crystal	symmetry	system	functional	remark	result
CaBiVO5	Pbca	-	DFT-r2SCAN	-	bulk modulus 76 GPa
Ag₃BO₃	R-3c, rhombohedral	neutral O vacancy	DFT-r2SCAN	-	change of the net moment by a vacancy 0.00 μB
KCdAsO₄	Pnma, orthorhombic	-	DFT-r2SCAN	-	volume 14 Å³ per atom
Mn₂Fe₃Ga₃(112) slab	Pmmm, orthorhombic	slab: large	DFT-r2SCAN	-	adsorption energy of H by r2SCAN -0.898 eV
Rb₂TeSe₄	C2/m, monoclinic	-	DFT-HSE06	-	computed band gap 1.7 eV
MnW7(P2O7)8	P-1	-	r2SCAN+U	-	computed least direct gap 0.78 eV
PbS2	I4/mcm	-	r2SCAN+rVV10	-	net magnetic moment 0.0 μB per atom
cubic BaPuO₃	-	-	r2SCAN+rVV10	-	largest atomic moment 3.58 μB; magnetisation 0.00 T; lead of parallel spins over the best other order -39 meV per magnetic atom
Cu₈Ga₇AlO₁₆(130) slab	C2/m, monoclinic	-	DFT-r2SCAN	-	surface energy 1.0 J/m²
ε-Cu₁₅Si₄(111) slab	-	-	DFT-r2SCAN	on the Cu side of (111), next to Cu	barrier to splitting adsorbed NH3 in r2SCAN 1.59 eV; barrier to splitting gaseous NH3 in r2SCAN 0.50 eV; energy of NH3's fragments side by side in r2SCAN -0.63 eV; transition-state energy for splitting NH3 in r2SCAN 0.498 eV
Pt2S3	C2/m	-	r2SCAN+D4	-	density 8.57 g/cm³; energy above competing phases 209 meV/atom
HfSn2	P6222	(11-21) surface	DFT-r2SCAN	-	surface energy 1.1 J/m²